Calculated properties

HSE06 run on CuAgAl2S2Se2 (P1) finished: calculated lowest direct band-gap energy E_dir = 2.604 eV
HISS run on Rb2GaH5 (I4mm), on the lattice of Rb2AuH5 finished: calculated lowest direct band-gap energy E_dir = 2.432 eV